Calculated properties

With r²SCAN+rVV10, we obtain for a single Ru atom adsorbed on Os(0001) (remark: functionals disagree on its spin) a closest Os separation at the energetically most favourable adsorption site of 2.42 Å, a had at the global-minimum site (zero at the clean surface's outermost atom) of 1.78 Å, a Bader partial charge at the energetically preferred site of 0.01 e, an abs(ms) of the adatom from Hirshfeld partitioning, lowest-energy adsorption site of 1.13 μ_B and a hcp-hollow energy minus fcc-hollow energy of -0.420 eV.